First-principles data

| compound | space group | theory | result |
|---|---|---|---|
| CrPt12In3 | P4/mmm | DFT (r2SCAN) | nearest-neighbour Cr–Pt distance 2.73 Å; shortest Pt–Pt bond length 2.73 Å; nearest-neighbour Pt–In distance 2.82 Å |
| La2Pd5Ag | I4/mmm | DFT (r2SCAN) | nearest-neighbour La–Pd distance 2.97 Å; nearest-neighbour Pd–Ag distance 2.97 Å; shortest Pd–Pd bond length 2.97 Å |
| Ba3GaSb3 | Pnma | r²SCAN+rVV10 | nearest-neighbour Ga–Sb distance 2.74 Å; nearest-neighbour Ba–Sb distance 3.37 Å |
| Ag2PbCl4 | C2/m | r²SCAN+rVV10 | nearest-neighbour Ag–Cl distance 2.51 Å; nearest-neighbour Pb–Cl distance 2.89 Å |
| Sr2Au3 | R-3m | DFT (r2SCAN) | shortest Au–Au bond length 2.74 Å; nearest-neighbour Sr–Au distance 3.23 Å |
| ScCrO2Cl2 | Pmm2 | r²SCAN+U+rVV10 | nearest-neighbour Cr–O distance 2.01 Å; nearest-neighbour Sc–O distance 2.04 Å; nearest-neighbour Cr–Cl distance 2.34 Å; nearest-neighbour Sc–Cl distance 2.48 Å |
| Ca2VO4 | P2_1/c | r²SCAN+U | nearest-neighbour V–O distance 1.73 Å; nearest-neighbour Ca–O distance 2.28 Å |
| Fe4PdPt5 | P4/mmm | DFT (r2SCAN) | nearest-neighbour Fe–Pt distance 2.64 Å; shortest Pd–Pd bond length 2.74 Å |
| LiLa2TcO6 | P2_1/c | DFT (r2SCAN) | nearest-neighbour Tc–O distance 1.93 Å; nearest-neighbour Li–O distance 2.08 Å; nearest-neighbour La–O distance 2.40 Å |
| MgIn4Ga | C2/m | DFT (r2SCAN) | nearest-neighbour In–Ga distance 3.17 Å; nearest-neighbour Mg–In distance 3.17 Å |
| MnSc3Hf3N8 | R-3m | DFT (r2SCAN) | nearest-neighbour Mn–N distance 2.06 Å; nearest-neighbour Hf–N distance 2.20 Å; nearest-neighbour Sc–N distance 2.23 Å |
| Na2Mg2Fe2(SO4)3(SeO4)3 | R3 | r²SCAN+U | nearest-neighbour S–O distance 1.45 Å; nearest-neighbour Se–O distance 1.62 Å; nearest-neighbour Fe–O distance 1.95 Å; nearest-neighbour Mg–O distance 2.02 Å; nearest-neighbour Na–O distance 2.45 Å |